Computed values

Ge on the Al site (GeAl) in sapphire (Al₂O₃) (charge +1, atom: Al with 6 O at 1.83 to 2.01 Å, 2.7 Å from the defect) was studied in r2SCAN ΔSCF (remark: such values missed their lab check, which had only other elements), where its ΔBE(Al 2p) vs. defect-free bulk equals 0.55 eV, its Al 2p initial-state CLS vs. defect-free bulk equals 0.54 eV and its final-state contribution to the Al 2p core-level shift relative to the perfect crystal equals 0.01 eV.

Within PBEsol ΔSCF on r2SCAN geometries, Ge on the N site (GeN) in wurtzite AlN (charge -1, atom: Al with 3 N at 1.89 to 1.90 Å and 1 Ge at 2.20 Å, 2.2 Å from the defect) (remark: such values missed their lab check, which had only other elements) is found to have a ΔBE(Al 2p) vs. defect-free bulk of -1.35 eV.